Crystal; Space group; System; Method; Remark; Average electron effective mass [mₑ]; lab value
4H-silicon carbide; P63mc, hexagonal; -3% (0001) biaxial strain; PBEsol+D3; -; 0.34; unstrained SiC (4H, P63mc): electron mass = 0.4 m_e (per valley with 3 valleys, used for Richardson constant on (0001))
cesium germanium triiodide; R3m, rhombohedral; +1% (11-20) biaxial strain; optB86b-vdW; -; 0.23; -
zircon-type calcium chromate; -; -1.5% (001) biaxial strain; revPBE; -; 1.45; -
YSc4N5; I4/mmm, tetragonal; -; r²SCAN; doubtful; 0.23; -
Mg2Cd2SSeTe2; Pmm2; -; r²SCAN; -; 0.18; -
InAgRb2Cl6 double perovskite; -; -1% (001) biaxial strain; r²SCAN; -; 0.30; -
GaScO3; R32, rhombohedral; P = 8 GPa; PBE; -; 0.46; -
Sn3S5Se; P3m1, trigonal; -; optB88-vdW; -; 0.37; -
SnNiI6; R3, rhombohedral; -; rev-vdW-DF2; -; 0.94; -
TiSO5; Pnma, orthorhombic; -; PBEsol; doubtful; 1.03; -
Ti2PbBaO6; P4/mmm, tetragonal; -; r²SCAN; doubtful; 0.69; -
AlB3N4; P3m1, trigonal; -2% (11-20) biaxial strain; PBE; -; 0.69; -